Task: estimate the r2SCAN result for ScGeB (#109).
Answer: magnetization M 0.00 Bohr magnetons per atom

Task: estimate the PBEsol result for LiTa2Se4 (#164).
Answer: logarithmically averaged phonon energy ħω_log 12.0 meV, defect-free London length λ_L 97 nm, ξ_clean 115 nm, superconducting gap variation over the Fermi surface 73 % and electron–phonon coupling constant times mean square phonon energy 149 meV²

Q: What does PBEsol give for K2Au3TlSb2 (#160)?
A: The calculated smallest direct gap is 0.66 eV.

Q: What does r2SCAN give for Rb3PdH5 (P4/mbm)?
A: The calculated energy band gap is 3.07 eV.